First-principles data

r2SCAN+U+rVV10 run on (NH4)2Cu(PO3F)2·2H2O (space group C2/m) finished: formation energy per atom = -1.37 eV atom⁻¹
r²SCAN run on SrBe₂H₆ (space group C2/m, monoclinic) finished: formation energy per atom = -0.33 eV atom⁻¹
r2SCAN+rVV10 run on PmSI (space group R-3m) finished: formation energy per atom = -2.09 eV atom⁻¹
r2SCAN+rVV10 run on K₂EuP₂S₇ (space group C2, monoclinic) finished: formation energy per atom = -1.11 eV atom⁻¹